DFT-HSE06 run on tetragonal NaReO4 (I41/a, No. 88) finished: magnetic moment per atom = 0.00 μB/atom
r2SCAN+U run on monoclinic BaFeF6 (C2/m, No. 12) (remark: the magnetic order is undecided) finished: magnetic moment per atom = 0.50 μB/atom
r2SCANh run on rhombohedral MgSiN2 (R-3m, No. 166) finished: magnetic moment per atom = 0.00 μB/atom
DFT-r2SCAN run on monoclinic CaMgMnN2 (P21/m, No. 11) finished: magnetic moment per atom = 0.00 μB/atom
r2SCAN+rVV10 run on tetragonal Bi2InO4Cl (P4/mmm, No. 123) finished: magnetic moment per atom = 0.00 μB/atom
DFT-PBE run on hexagonal Cr3VN4 (P-6m2, No. 187) finished: magnetic moment per atom = 0.06 μB/atom
DFT-r2SCAN run on LaMn4Th3N8 (P4/mmm) finished: magnetic moment per atom = 0.00 μB/atom
DFT-r2SCAN run on CuPtO2 (Pmmm) finished: magnetic moment per atom = 0.00 μB/atom
DFT-r2SCAN run on tetragonal Eu(HF2)F (P4/nmm, No. 129) (remark: the magnetic order is undecided) finished: magnetic moment per atom = 1.40 μB/atom
DFT-HSE06 run on trigonal Sr2BeF6 (P-3m1, No. 164) finished: magnetic moment per atom = 0.00 μB/atom
DFT-r2SCAN run on ordered inverse spinel Mg2SnO4 (P4122, No. 91) finished: magnetic moment per atom = 0.00 μB/atom
DFT-r2SCAN run on monoclinic NaLiMg2N2 (P21/m, No. 11) finished: magnetic moment per atom = 0.00 μB/atom
DFT-r2SCAN run on monoclinic Na4MoO4 (C2/m, No. 12) finished: magnetic moment per atom = 0.00 μB/atom
r2SCAN+U run on orthorhombic Cr2TiVO8 (Imm2, No. 44) finished: magnetic moment per atom = 0.42 μB/atom
DFT-r2SCAN run on pyrite-type CoPS finished: magnetic moment per atom = 0.00 μB/atom
DFT-r2SCAN run on orthorhombic LuZn2Al2 (Cmmm, No. 65) finished: magnetic moment per atom = 0.00 μB/atom
DFT-HSE06 run on rhombohedral FeVF6 (R-3, No. 148) finished: magnetic moment per atom = 0.38 μB/atom
DFT-r2SCAN run on orthorhombic TlICl4 (Imma, No. 74) finished: magnetic moment per atom = 0.00 μB/atom
DFT-PBE run on tetragonal La2CdO2Se2 (P42/nmc, No. 137) finished: magnetic moment per atom = 0.00 μB/atom
r2SCAN+rVV10 run on tetragonal BaZnSb2 (I4/mmm, No. 139) finished: magnetic moment per atom = 0.00 μB/atom
DFT-r2SCAN run on cubic Pb2MnHfO6 (Fm-3m, No. 225) finished: magnetic moment per atom = 0.00 μB/atom
DFT-r2SCAN run on CaTe2 (Pa-3) finished: magnetic moment per atom = 0.00 μB/atom
DFT-r2SCAN run on trigonal Zr2N2Se (P-3m1, No. 164) finished: magnetic moment per atom = 0.00 μB/atom
DFT-r2SCAN run on trigonal Li2HfF6 (P-31m, No. 162) finished: magnetic moment per atom = 0.00 μB/atom